First-principles data

When AlInMo2O8 in No. 164 is calculated with DFT (PBEsol), the volume is 16 Å³ per atom.
We ran HSE12 on Co3Zn in No. 187 and found that its volume is 12 Å³ per atom.
We ran DFT (r2SCAN) on Sc2S2Te in Immm and found that its volume is 25 Å³ per atom.
When Al2Ru in No. 139 (uniaxially strained by -1.5% along [110]) is calculated with MACE-MPA-0 (machine-learned potential), the volume is 14 Å³ per atom.